DFT results

Within r2SCAN0, Zn₃BeTeS₃ (Ima2) (remark: doubtful: it includes the strain energy of another functional's geometry) is found to have a relative energy E_rel (reference: R3m ordering) of 8.834 meV per atom.